{"formula": "MnFeCo2As2", "sg": "No. 11", "xc": "GGA-PBE", "net magnetic moment [μB per atom]": 0.90}
{"formula": "CsRbO", "sg": "No. 31", "xc": "r²SCAN", "formation energy [eV per atom]": -1.04}
{"formula": "ScPd4In3", "sg": "No. 123", "case": "non-spin-polarized", "xc": "GGA-PBE", "density [g/cm³]": 9.42, "cohesive energy [eV/atom]": 3.89, "states at Fermi level [per eV per atom]": 0.46}
{"formula": "NaSbBr6", "sg": "No. 148", "xc": "r²SCAN", "formation energy [eV per atom]": -0.78}